First-principles data

[DFT-PBEsol] dry ice (CO2) (remark: doubtful: it includes the strain energy of another functional's geometry): structural energy difference relative to the P42/mnm form = -6.02 meV/atom
[DFT (LDA)] coloradoite (HgTe): structural energy difference relative to the P42/mnm form = -52.42 meV/atom
[PBEsol+D3(BJ)] wurtzite BeO [P6_3mc] (remark: doubtful: it includes the strain energy of another functional's geometry): structural energy difference relative to the P42/mnm form = -45.94 meV/atom